At the r2SCAN+D3(BJ) level, BiSb3Se3Te3 [R3m] (-2.25% biaxial strain in the (001) plane) shows an ε$_{⊥}$ (normal to the (001) plane) of 2.378 %.
At the PBE level, tetragonal Zn$_{2}$SSe [No. 115] ((001) plane strained biaxially by +0.5%) shows an ε$_{⊥}$ (normal to the (001) plane) of -0.570 %.
At the PBE+D3(BJ) level, tetragonal LuScO$_{2}$Br$_{2}$ [No. 99] ((001) plane strained biaxially by -2.4%) shows an ε$_{⊥}$ (normal to the (001) plane) of 2.059 %.
At the PBE level, tetragonal SrHfO3 [I4/mcm] (+3% biaxial strain in the (001) plane) shows an ε$_{⊥}$ (normal to the (001) plane) of -1.345 %.
At the PBE+D3(BJ) level, monoclinic W$_{3}$MoS$_{2}$Te$_{6}$ [No. 6] ((001) plane strained biaxially by +2%) shows an ε$_{⊥}$ (normal to the (001) plane) of -2.522 %.
At the PBEsol level, Ti2Ru4IrAl3 [P4mm] (-1.6% biaxial strain in the (001) plane) shows an ε$_{⊥}$ (normal to the (001) plane) of 1.252 %.
According to r2SCAN, tetragonal BaPbSr$_{2}$Hf$_{4}$O$_{12}$ [No. 139] ((001) plane strained biaxially by +0.5%) has an ε$_{⊥}$ (normal to the (001) plane) of -0.241 %.
At the PBE level, Pb2FeNbO6 [P4/mmm] (+2.4% biaxial strain in the (001) plane) (remark: not the ground state) shows an ε$_{⊥}$ (normal to the (001) plane) of -2.596 %.
According to PBEsol, pretulite (ScPO$_{4}$) ((001) plane strained biaxially by -1%) has an ε$_{⊥}$ (normal to the (001) plane) of 0.632 %.
At the PBE level, tetragonal NaLaZr$_{2}$O$_{6}$ [No. 121] ((001) plane strained biaxially by -3%) shows an ε$_{⊥}$ (normal to the (001) plane) of 2.136 %.
At the PBE level, tetragonal Cu$_{2}$InAlS$_{4}$ [No. 82] ((001) plane strained biaxially by -2%) shows an ε$_{⊥}$ (normal to the (001) plane) of 2.474 %.
At the PBEsol level, tetragonal In$_{4}$Te$_{2}$SeS [No. 119] ((001) plane strained biaxially by +3%) shows an ε$_{⊥}$ (normal to the (001) plane) of -1.877 %.
At the PBE level, tetragonal Si$_{5}$C$_{4}$Ge [No. 82] ((001) plane strained biaxially by +0.5%) shows an ε$_{⊥}$ (normal to the (001) plane) of -0.330 %.
At the r2SCAN level, tetragonal AuTlSe$_{2}$ [No. 119] ((001) plane strained biaxially by +0.5%) shows an ε$_{⊥}$ (normal to the (001) plane) of -0.639 %.
At the PBE level, tetragonal LiCr$_{2}$InF$_{8}$ [No. 97] ((001) plane strained biaxially by -1.2%) shows an ε$_{⊥}$ (normal to the (001) plane) of 0.604 %.
According to PBE, Ba3ZrSn2O9 [P4/mmm] (-1.2% biaxial strain in the (001) plane) has an ε$_{⊥}$ (normal to the (001) plane) of 0.732 %.
At the PBEsol level, Ta2Si3C5 [I-4m2] (+0.8% biaxial strain in the (001) plane) shows an ε$_{⊥}$ (normal to the (001) plane) of -0.775 %.
According to PBE, C16 Zr2Ni [I4/mcm] (+3% biaxial strain in the (001) plane) has an ε$_{⊥}$ (normal to the (001) plane) of -3.043 %.
According to PBEsol, tetragonal MgNb$_{2}$O$_{6}$ [No. 136] ((001) plane strained biaxially by -1%) has an ε$_{⊥}$ (normal to the (001) plane) of 0.677 %.
At the LDA level, tetragonal Ca$_{2}$CuO$_{2}$Cl$_{2}$ [No. 139] ((001) plane strained biaxially by -1%) (remark: doubtful) shows an ε$_{⊥}$ (normal to the (001) plane) of 1.107 %.
At the PBE level, tetragonal Ba$_{2}$ZrTiO$_{6}$ [No. 123] ((001) plane strained biaxially by -2.25%) shows an ε$_{⊥}$ (normal to the (001) plane) of 1.524 %.
At the PBE level, tetragonal TiHfCN [No. 123] ((001) plane strained biaxially by +2.25%) shows an ε$_{⊥}$ (normal to the (001) plane) of -0.867 %.
At the PBEsol level, InHF2 [P4/mmm] (-1.6% biaxial strain in the (001) plane) shows an ε$_{⊥}$ (normal to the (001) plane) of 0.405 %.
According to PBEsol, Hf2ZrTiO8 [P-42m] (+1.5% biaxial strain in the (001) plane) has an ε$_{⊥}$ (normal to the (001) plane) of -1.015 %.